Computed values

compound; symmetry; system; functional; distance from the Ta atom to its nearest neighbour, Se (charge +3) [Å]; displacement of the Ta atom from the lattice site (charge +3) [Å]; distance from the Ta atom to its nearest neighbour, Se (charge +2) [Å]; displacement of the Ta atom from the lattice site (charge +2) [Å]; distance from the Ta atom to its nearest neighbour, Se (charge +1) [Å]; displacement of the Ta atom from the lattice site (charge +1) [Å]
ordered Mg0.25Zn0.75Se; P-43m, cubic; point defect Ta_Mg, ordered alloy; HSE; 2.42; 0.02; 2.46; 0.01; 2.52; 0.00